Simulation summary

crystal	space group	case	functional	remark	result
PtV₂SnS₈	P2/m	-	HISS	-	net moment 0.18 μB per atom
WCr2PtC	P4/mmm	-	PBEsol+SOC	-	net moment 0.00 μB per atom
Hf3Fe2Ni	I4/mmm	I4/mmm order with 67% unlike pairs	DFT (r2SCAN)	-	density 12.68 g/cm³; mean distance to the nearest neighbour 2.714 Å; lattice constant a 4.420 Å; lattice constant c 18.93 Å
Sc₃BiTe₂	Immm	-	DFT (r2SCAN)	-	lattice constant a 4.197 Å; lattice constant b 5.937 Å; lattice constant c 12.58 Å; density 6.345 g/cm³; mean distance to the nearest neighbour 2.966 Å
KFe2S2	I4/mmm	-	hybrid DFT (HSE06)	-	calculated band gap 0.00 eV
As₄SO₇	P1̄	-	r2SCAN+D3(BJ)	-	mean electron mass 1.12 electron masses
Sn₄O₅	C2/m	-	SevenNet-l3i5 (machine-learned potential)	-	energy of formation -1.20 eV per atom
Sr₂GaSe₄	P2₁/c	-	DFT-PBEsol	without LO-TO splitting	top optical phonon 281 cm⁻¹
Mg₆SeS₂Te₃	P31m	+0.5% biaxial strain in the (0001) plane	MACE-MPA-0+D3(BJ) (machine-learned potential)	-	energy relative to the unstrained cell 0.340 meV/atom; mean in-plane stress, positive in tension 0.387 GPa
CaInCl3	R3m	-	DFT (LDA)	-	calculated band gap 3.74 eV
Ag₂CoAl₃	P3m1	-	MACE-MPA-0 (machine-learned potential)	-	energy of formation 0.01 eV per atom
orthorhombic calcium zirconium oxide	Pnma	-	DD-r2SCANH	-	calculated smallest direct gap 6.483 eV
Al₇P₆Sb	Cm	-0.75% uniaxial strain along [010]	DFT-PBEsol	-	volume 21.5 Å³ per atom
BiSF	P3m1	-	rSCAN	doubtful: it includes the strain energy of another functional's geometry	energy of formation -1.35 eV per atom
CoIn	Pm3̄m	-	MS2	-	net moment 0.41 μB per atom
HfTiMoCo	P4mm	-	DFT-PBEsol	-	density of states within about 0.2 eV of the Fermi level 0.912 states/eV per atom; mean Fermi velocity 3.030 10⁵ m/s; spin polarisation near the Fermi level -6.75 %; magnetocrystalline anisotropy (positive for an easy axis) -0.003 meV/atom; magnetocrystalline anisotropy per volume (positive for an easy axis) -0.035 MJ/m³; orbital moment of the most magnetic element 0.029 μB
SrS3	P-421m	-	DFT-PBEsol	-	elastic constant C13 21.69 GPa; elastic constant C33 80.64 GPa; elastic constant C44 28.91 GPa; Poisson's ratio (Hill average) 0.235; longitudinal speed of sound in a polycrystal 4.886 km/s; transverse speed of sound in a polycrystal 2.877 km/s
Mg₂GaVO₆	R3	-	WC	-	hole mass (harmonic mean over directions) 1.248 m_e
Li₂TlNbO₄	I4̄2m	-	DFT-PBEsol	-	static permittivity 13.2
VPSe	Immm	+0.75% biaxial strain in the (001) plane	DFT-PBEsol	-	net moment 0.10 μB per atom
iron digermanide	C2/m	-	PET-OMat-S (machine-learned potential)	without LO-TO splitting	top optical phonon 323 cm⁻¹
Ag3Cu4	I4/mmm	-	DFT (r2SCAN)	-	lattice constant a 2.880 Å; lattice constant c 23.64 Å; density 9.784 g/cm³; mean distance to the nearest neighbour 2.588 Å; shortest distance from Ag to its first shell of neighbours 2.688 Å; longest distance from Ag to its first shell of neighbours 3.143 Å
InGaS₃	Cmc2₁	-	r2SCAN+rVV10	-	mean electron mass 0.24 electron masses
monoclinic aluminium niobate	-	-	G0W0+BSE	-	binding energy of the lowest direct exciton 1.105 eV; energy of the lowest bright exciton 5.511 eV; refractive index at 589 nm with excitons 1.984
Ir2Rh4Al3Sn3	Pmmm	-	PET-OMat-S (machine-learned potential)	-	volume 15.6 Å³ per atom
SrGeS₃	Pm3̄m	-	vdW-DF2	-	Poisson's ratio (Hill average) 0.305; longitudinal speed of sound in a polycrystal 4.663 km/s; transverse speed of sound in a polycrystal 2.469 km/s; elastic Debye temperature 279.6 K
C₁₆H₂₂S₈	P1̄	-	rVV10	-	volume 11.7 Å³ per atom
MoMnAs	P4̄3m	-	DFT (r2SCAN)	-	lattice constant a 5.688 Å; density 8.152 g/cm³; mean distance to the nearest neighbour 2.436 Å; shortest distance from Mn to its first shell of neighbours 2.382 Å; longest distance from Mn to its first shell of neighbours 2.544 Å
Ti₃Pt₄Bi₄	I4̄2m	-	WC	-	mean electron mass 0.39 electron masses
tetragonal CsAuBr₃ perovskite	-	-2.4% biaxial strain in the (001) plane	DFT (r2SCAN)	-	volume 33.5 Å³ per atom
CH₄N₂Te	Pnma	-	r2SCAN+D3(BJ)	-	mean electron mass 1.10 electron masses
Fe₅Ge₂	Ibam	-1% biaxial strain in the (001) plane	DFT-PBEsol	-	density of states within about 0.4 eV of the Fermi level 0.890 states/eV per atom; spin polarisation near the Fermi level -8.34 %; largest spin moment on one atom 2.338 μB; energy relative to the unstrained cell 1.644 meV/atom; mean in-plane stress, positive in tension -2.542 GPa